Calculated properties

formula	space group	system	theory	remark	result
free pair of neutral iodine and hafnium atoms	-	lowest electronic state found, spin-unrestricted	scalar-relativistic r2SCAN	-	difference between the numbers of majority- and minority-spin electrons at 1.8 Å 1; difference between the numbers of majority- and minority-spin electrons at 2 Å 1; difference between the numbers of majority- and minority-spin electrons at 2.2 Å 1; difference between the numbers of majority- and minority-spin electrons at 2.4 Å 1
α-aluminium oxide	#167	oxygen divacancy, charge +2, atom: Al with 5 O at 1.82 to 1.94 Å, 2.1 Å from the defect	r²SCAN	the vacancy's electrons may be shared out unevenly	QTAIM atomic charge of Al in the ground state 2.46 e; defect-induced change in the Bader charge on aluminum -0.05 e